We ran r²SCAN+rVV10 on rhombohedral Ca2Ir3As (R-3m, #166) and found that its V/N is 17.5 Å³/atom.
When tetragonal Sr4GeSe5 (I4, #79) (fixed Ca4GeSe5 cell) is calculated with HSE06, the calculated bandgap is 2.44 eV.
When rhombohedral CdZn2As2 (R-3m, #166) is calculated with LDA, the average DOS within approximately ±0.2 eV of the Fermi level is 0.414 states/eV per atom.
When monoclinic Cs2BaCaZnSe4 (Cm, #8) (ε_biax = +2% in the (010) plane) is calculated with r2SCAN, the distance from calcium to the furthest atom in its first coordination sphere is 2.800 Å and the strain along the (010) plane normal is -1.130 %.
When tetragonal Sc2NbZn (P4/mmm, #123) (fixed Sc2ZrZn cell) is calculated with HSE06, the calculated bandgap is 0.00 eV.
When HfZr2GeO8 (P2/m) (on the lattice of HfTi2GeO8) is calculated with HSE06, the calculated smallest direct gap is 4.676 eV.
We ran PBEsol on trigonal TaSi2C3 (P3m1, #156) (uniaxial strain ∥ [0001]: -1%) and found that its V/N is 11.5 Å³/atom.
When orthorhombic W2CoNi (Pmm2, #25) (fixed W2RuNi cell) is calculated with HSE06, the calculated bandgap is 0.00 eV.
We ran HSE06 on monoclinic Sc4PAsBiSb (P2/m, #10) and found that its enthalpy of formation is -1.30 eV per atom.
When monoclinic In6N2AsPSb2 (Cm, #8) is calculated with LDA (remark: doubtful: it includes the strain energy of another functional's geometry), the enthalpy of formation is 0.03 eV per atom.
We ran SevenNet-0 (machine-learned potential) on rhombohedral Ga2NP (R3m, #160) (ε_biax = -1.5% in the (0001) plane) and found that its E_strained − E_unstrained is 2.929 meV/atom and its mean in-plane stress (negative in compression) is -1.898 GPa.
When tetragonal W2RuNi (P4/mmm, #123) is calculated with TM, the average DOS within approximately ±0.2 eV of the Fermi level is 0.551 states/eV per atom and the Fermi-surface average of v_F is 5.058 10⁵ m/s.
We ran PBEsol on antiperovskite La3InO (Pm-3m) (+0.75% uniaxial strain along [110]) (remark: without LO-TO splitting) and found that its ω_max(Γ) is 355 cm-1.
When La2SeSAt2 (Cm) is calculated with r²SCAN+rVV10+SOC, the calculated bandgap is 2.12 eV.
When rhombohedral GaSF (R3m, #160) (at a pressure of 2 GPa) is calculated with HSE06+D3, the relative volume variation is -5.674 %.
We ran HSE06 on monoclinic Cd4SSe2Te (Cm, #8) and found that its enthalpy of formation is -0.71 eV per atom.
We ran optB88-vdW on Sc2SnSe5 (P-1) (remark: doubtful: it includes the strain energy of another functional's geometry) and found that its enthalpy of formation is -1.09 eV per atom.
When rhombohedral Co2NiGe2 (R3m, #160) (uniaxial strain ∥ [11-20]: +0.8%) is calculated with r2SCAN, the mean ε_trans is -0.315 %.
When trigonal Pb2SnS2Te (P-3m1, #164) is calculated with r²SCAN-L, the calculated smallest direct gap is 0.471 eV.
We ran PET-OMat-S (machine-learned potential) on PtCu3 (R-3m) (on the lattice of PtNi3) and found that its minimum optical phonon frequency ω_min at the Γ point (imaginary modes negative) is 71.16 cm-1.
We ran PET-OMat-S (machine-learned potential) on tetragonal Al5N4Sb (I-4m2, #119) and found that its elastic constant C11 is 225.1 GPa, its elastic constant C12 is 50.12 GPa, its elastic constant C13 is 78.52 GPa, its elastic constant C33 is 145.4 GPa and its elastic constant C44 is -0.04 GPa.
We ran PBEsol on trigonal Ga2Al4P3N3 (P3m1, #156) and found that its V/N is 15.0 Å³/atom.
When orthorhombic WPdPt (Cmcm, #63) (ε_biax = +1.2% in the (100) plane) is calculated with PBEsol (remark: without LO-TO splitting), the ω_max(Γ) is 224 cm-1.
When H4NiO2Br2 (C2/m) is calculated with HISS, the highest spin magnetic moment among all atomic sites is 1.728 μ_B.
We ran sX-LDA on trigonal CdZn5S3Te3 (P3m1, #156) (fixed MgZn5S3Te3 cell) and found that its calculated bandgap is 0.29 eV.
We ran r²SCAN-L on orthorhombic W3VCN (Imm2, #44) (ε_biax = -1.5% in the (010) plane) and found that its average DOS within approximately ±0.2 eV of the Fermi level is 0.392 states/eV per atom.
When tetragonal MgLiCuSnS4 (I-4, #82) (+3% biaxial strain in (001), no Poisson relaxation) is calculated with r2SCAN, the E_strained − E_unstrained is 13.62 meV/atom and the mean in-plane stress (negative in compression) is 3.202 GPa.
We ran vdW-DF-C09 on hexagonal ordered Mg0.5Zn0.5O (P6_3mc, #186) (at a pressure of 6 GPa) and found that its V/N is 11.5 Å³/atom.
When In2GaAlSbP3 (P1) is calculated with PBEsol, the electron effective mass is 0.09 m0.
When tetragonal YCuOSe (P4/nmm, #129) is calculated with MACE-MPA-0 (machine-learned potential) (remark: without LO-TO splitting), the ω_max(Γ) is 468 cm-1.
When tetragonal Hf4AgZn (P4/mmm, #123) is calculated with r2SCAN, the calculated bandgap is 0.00 eV.
We ran r²SCAN+SOC on tetragonal Y2SiTe (P4/mmm, #123) and found that its enthalpy of formation is -1.20 eV per atom.